Simulation summary

We ran HSE06 hybrid DFT on MgCd5S6 (R3, #146) and found that its theoretical band gap is 2.5 eV. When Na2TlPS4 (I-42m, #121) is calculated with HSE06 hybrid DFT, the volume is 25 Å³ per atom. When CdInBiTe (R3m, #160) is calculated with r2SCAN+D3(BJ) (remark: doubtful: it includes the strain energy of another functional's geometry), the formation energy is -0.3 eV per atom. We ran HSE06 hybrid DFT on stannite Cu2CdSiTe4 (I-42m) and found that its lattice constant a is 6.165 Å, its lattice constant c is 11.90 Å, its density is 5.713 g/cm³, its mean distance to the nearest neighbour is 2.591 Å, its shortest distance from Si to its first shell of neighbours is 2.538 Å and its longest distance from Si to its first shell of neighbours is 2.538 Å. In experiments on it, a = 6.12, c = 11.79 Å (tetragonal) and the density is 5.8811 g/cm³ (tetragonal, calculated from X-ray cell). When Ga2SeTe2 (R-3m, #166) is calculated with rVV10, the density is 5.965 g/cm³, the mean distance to the nearest neighbour is 2.796 Å, the lattice constant a is 4.077 Å, the lattice constant c is 27.48 Å and the mean distance from the Ga site to its 6 nearest neighbours is 2.840 Å. We ran HISS on CrRu2Zn (Fm-3m) (at 10 GPa) and found that its theoretical band gap is 0.0 eV. When PbSnSSe (R3m, #160) is calculated with r2SCAN meta-GGA, the formation energy is -0.5 eV per atom. When CdSn3Te4 (P4/mmm) is calculated with DFT (PBEsol), the lowest optical phonon at the zone centre (negative if imaginary) is 20.87 cm⁻¹.